Simulation summary

At the HSE06 level, BiMg8RhSn14O40 (Pm) shows a net magnetic moment μ of 0.00 μB/atom.

According to r2SCAN, GaAgGe2O6 (C2/c) has a net magnetic moment μ of 0.00 μB/atom.

According to r2SCAN, OsNb3O (Im-3) has a net magnetic moment μ of 0.00 μB/atom.

At the r2SCAN+U level, Cs2RbCuF6 (Fm-3m) shows a net magnetic moment μ of 0.00 μB/atom.

At the r2SCAN+U level, Co3As2O6 (Pbam) shows a net magnetic moment μ of 0.00 μB/atom.

At the r2SCAN+rVV10 level, Bi2K (C2/m) shows a net magnetic moment μ of 0.00 μB/atom.

According to r2SCAN, AlGa4BeIr6 (P4mm) has a net magnetic moment μ of 0.00 μB/atom.

According to r2SCAN, SnPa2O6 (Cmcm) has a net magnetic moment μ of 0.00 μB/atom.

At the r2SCAN+rVV10 level, HgCu2GeTe2S2 (Fmm2) shows a net magnetic moment μ of 0.00 μB/atom.

According to r2SCAN+rVV10, TcSnSb10As12Te36 (Pm) has a net magnetic moment μ of 0.00 μB/atom.

At the r2SCAN level, Ta2Sn2O7 (P2/c) shows a net magnetic moment μ of 0.00 μB/atom.

According to r2SCAN, Ni2La2Se (P6_3/mmc) (remark: the magnetic order is undecided) has a net magnetic moment μ of 0.08 μB/atom.

According to r2SCAN+U, Al2MnNiO6 (P-1) (remark: the magnetic order is undecided) has a net magnetic moment μ of 0.00 μB/atom.

At the r2SCAN level, ReBaAsO7 (P2_1) shows a net magnetic moment μ of 0.00 μB/atom.

According to r2SCAN, TaAlYb2O6 (P2_1/c) has a net magnetic moment μ of 0.00 μB/atom.

At the r2SCAN+U level, RaNiO3 (P63/mmc) shows a net magnetic moment μ of 0.00 μB/atom.